{"compound": "Si(100)-(2×1):H with one H bonded to each Si of every dimer", "system": "band of the bend of CH bonded to two C and Ru (the 2nd highest in wavenumber of 6 such; one mode per cell) at the reacting site after the step Si-H* + RuCp2 → Si-Ru(C5H5)* + CpH, simulation cell of 1.2 nm²", "method": "rev-vdW-DF2", "remark": "the product may have lower forms", "ω_harm [cm-1]": 1233}